Computed values

| formula | space group | system | theory | E$_{vac}$ − E$_{CBM}$ [eV] |
|---|---|---|---|---|
| BaPdO3 | P63mc | (10-10) surface, 9.8 Å film | r²SCAN+D3(BJ) | 2.2 |
| Na3Ca2TaO6 | Fddd | (001) surface, 9.8 Å film | GGA-PBEsol | 1.0 |
| K$_{2}$S$_{2}$O$_{5}$(010) surface | #11 | thickness t = 9.2 Å | HISS | 1.8 |
| cesium hexafluoroplatinate(IV) | #164 | (11$\bar{2}$0)-oriented surface, thickness t = 9.3 Å | r²SCAN | 4.1 |
| hafnium triselenide | - | 2D slab | HSE06 | 4.5 |
| lithium barium arsenide (Li$_{4}$BaAs$_{2}$) | #166 | (10$\bar{1}$1)-oriented surface, thickness t = 11.4 Å | r²SCAN | 1.7 |
| rubidium uranium gold selenide (RbUAuSe$_{3}$) | #63 | (110)-oriented surface, thickness t = 7.9 Å | r²SCAN+SOC | 4.0 |
| RbNa$_{2}$SbO$_{4}$(100) surface | #121 | thickness t = 14.9 Å | HSE06 | 3.2 |